First-principles data

HCl-induced splitting of TaO(OH)₂-OTaO(OH)₂ (Ta₂O₅ model cluster) at its Ta–O bond under aqueous conditions, route starting with metal binding of the new group, in 1 M pre-associated etchant with 3 extra explicit solvent waters by PBE0-D3(BJ)/SMD//B3LYP-D4 (remark: this method missed its lab check; no saddle was found, so a constrained structure stands in for it; includes the metal's uptake of water; the metal may hold too few waters; forms with a further bridge, which can be much lower, were left out) => ΔG(isolated reactants → transition state 2) for cleavage of the Ta–O bond at 25 °C -34.0 kJ mol⁻¹
aqueous cleavage of the Si-N bond of Si(NHSiH3)2F-NHSiH3 (a cluster model of silicon nitride) by HO2⁻ (keeping its O-O bond), 3 extra explicit H2O, [etchant] = 1 M, associative pathway by LC-ωPBE-D3(BJ)/SMD//B3LYP-D4 (remark: this method missed its lab check; in ωB97M-V/SMD it lies below a neighboring minimum, so is no barrier from that side) => Gibbs free energy of the second transition state (H transfer) relative to the separated reactants at 25 °C 19.7 kJ mol⁻¹
breaking of the zinc–oxygen bond by aqueous H₂PO₄⁻ in the Zn(OH)(H₂O)₂–OZn(OH)(H₂O)₂ cluster model of indium, gallium, zinc or tin oxide (for example IGZO or ITO), 3 additional explicit H₂O, etchant at 1 mol L⁻¹, path starting with binding of the new group at the metal center by ωB97M-V/SMD//B3LYP-D4 (remark: this method missed its lab check; no saddle was found, so a constrained structure stands in for it; includes the metal's uptake of water; the metal may hold too few waters; forms with a further bridge, which can be much lower, were left out) => free energy of the second transition state (formation of the Zn–O bond) relative to the isolated reactants at 25 °C -19.7 kJ mol⁻¹
Y-O bond breaking by H₂O₂(aq), without O-O scission, in Y₂O₃ modeled as an YCl₂(H₂O)-OY(OH)₂(H₂O) cluster, 3 additional explicit H₂O, etchant at 1 mol L⁻¹, path starting with binding of the new group at the metal center by ωB97M-V/C-PCM//B3LYP-D4 (remark: this method missed its lab check; in ωB97M-V/SMD it lies below a neighboring minimum, so is no barrier from that side; includes the metal's uptake of water; the metal may hold too few waters; forms with a further bridge, which can be much lower, were left out) => Gibbs free energy of the second transition state (H transfer) relative to the separated reactants at 25 °C -125.8 kJ mol⁻¹
the aqueous cleavage of the Si-O bond of Si(OSiH3)2F-OSiH3 (a cluster model of SiO2) by water (helped by H3PO4), 3 further explicit waters, etchant at 1 mol/L, associative path by ωB97M-V/C-PCM//B3LYP-D4 (remark: this method missed its lab check; in ωB97M-V/SMD it lies below a neighboring minimum, so is no barrier from that side) => Gibbs free energy of the second transition state (H transfer) relative to the separated reactants at 25 °C 56.8 kJ mol⁻¹, ΔG‡ for H transfer via TS3 measured from the separated reactants at 25 °C 70.8 kJ mol⁻¹, fourth transition-state free energy with respect to infinitely separated reactants (silicon–oxygen bond cleavage, 25 °C) 60.6 kJ mol⁻¹
attack of HF(aq) that breaks the Si–N bond of SiF₃-NH₂ (a cluster representing silicon nitride), 3 extra explicit H2O, [etchant] = 1 M, associative pathway by DLPNO-CCSD(T)/CBS//B3LYP-D4 plus ωB97M-V/SMD solvation (remark: this method missed its lab check; in ωB97M-V/SMD it lies below a neighboring minimum, so is no barrier from that side) => Gibbs free energy of the second transition state (H transfer) relative to the separated reactants at 25 °C -6.5 kJ mol⁻¹
In₂O₃ etching by aqueous HF₂⁻ plus NH₄⁺ (cluster In(OH)₂(H₂O)-OIn(OH)₂(H₂O), In-O bond broken), route starting with metal binding of the new group, in 1 M pre-associated etchant with 3 extra explicit solvent waters by ωB97M-V/SMD//B3LYP-D4 (remark: this method missed its lab check; no saddle was found, so a constrained structure stands in for it; in ωB97M-V/SMD it lies below a neighboring minimum, so is no barrier from that side; includes the metal's uptake of water; the metal may hold too few waters; forms with a further bridge, which can be much lower, were left out) => ΔG(isolated reactants → transition state 2) for cleavage of the In–O bond at 25 °C -38.3 kJ mol⁻¹
aqueous cleavage of the Si-N bond of Si(OH)3-N(SiH3)2 (a cluster model of silicon nitride) by HO2⁻ (keeping its O-O bond), 3 extra explicit H2O, [etchant] = 1 M, associative pathway by ωB97M-V/C-PCM//B3LYP-D4 (remark: this method missed its lab check; in ωB97M-V/SMD it lies below a neighboring minimum, so is no barrier from that side) => Gibbs free energy of the second transition state (H transfer) relative to the separated reactants at 25 °C 42.9 kJ mol⁻¹, TS3 free energy vs. free reactants (Si-N bond rupture, 25 °C) 45.0 kJ mol⁻¹
the aqueous cleavage of the Si-O bond of Si(OH)3-OZr(OH)3 (a cluster model of a silicate of Zr) by acid hydrolysis with H3O⁺, 3 further explicit waters, etchant at 1 mol/L, associative path by LC-ωPBE-D3(BJ)/SMD//B3LYP-D4 (remark: this method missed its lab check; in ωB97M-V/SMD it lies below a neighboring minimum, so is no barrier from that side; includes the metal's uptake of water; the metal may hold too few waters; forms with a further bridge, which can be much lower, were left out) => Gibbs free energy of the second transition state (H transfer) relative to the separated reactants at 25 °C 10.3 kJ mol⁻¹
reaction Si(GeH₃)(SiH₃)(OH)-H + F⁻ (Si-H cleavage, aqueous, SiGe cluster model), 3 extra explicit H2O, [etchant] = 1 M, associative pathway by ωB97M-V/C-PCM//B3LYP-D4 (remark: this method missed its lab check; no saddle was found, so a constrained structure stands in for it) => ΔG(isolated reactants → transition state 2) for cleavage of the Si–H bond at 25 °C 73.5 kJ mol⁻¹
the aqueous oxidation of the Ge-Ge bond of GeH2(OH)-GeH3 (a cluster model of germanium) by peracetic acid, 3 further explicit waters, etchant at 1 mol/L, multistep oxidation by ωB97M-V/C-PCM//B3LYP-D4 (remark: this method missed its lab check; probably too high, as this functional overestimates saddles with a long O-O bond) => G_rel of TS2 (Ge–O formation, Ge–Ge and O–O scission, 4 × H transfer, 25 °C, zero at isolated reactants) 115.0 kJ mol⁻¹
wet-etch step in which aqueous F⁻ breaks the Si-Cl bond of Si(SiH₃)₃-Cl (a model cluster for silicon previously etched with a halogen), 2 extra explicit H2O, [etchant] = 1 M, associative pathway by LC-ωPBE-D3(BJ)/SMD//B3LYP-D4 (remark: this method missed its lab check; no saddle was found, so a constrained structure stands in for it) => ΔG(isolated reactants → transition state 2) for cleavage of the Si–Cl bond at 25 °C 17.2 kJ mol⁻¹